When the monoclinic La$_3$SbO$_3$(31$\bar{2}$) surface (space group C2/m) is calculated with DFT (r2SCAN), the surface energy is 0.68 J/m².
When a F interstitial defect in tetragonal Zr$_8$C$_4$O (space group P$\bar{4}$m2) is calculated with DFT (r2SCAN), the binding energy of one added F atom is 4.41 eV, the volume that one added F atom takes up is 2.1 Å³ and the change of the cell's net moment with one F atom added is 0.00 μB.